r2SCAN+rVV10 gives Gd-doped tetragonal (P42/nmc) ZrO2 with Gd on 6.25% of cation sites and compensating vacancies on 1.56% of O sites (epitaxially strained to the (001) plane of the polar phase at 0% biaxial strain, in its own lowest-energy orientation, single Zr30Gd2O63 SQS) a Gd effective coordination number of 7.7, a mean interatomic distance from Gd to its bonded neighbors of 2.347 Å, a Zr effective coordination number of 6.5, a mean interatomic distance from Zr to its bonded neighbors of 2.151 Å, an O effective coordination number of 3.3 and a mean interatomic distance from O to its bonded neighbors of 2.160 Å.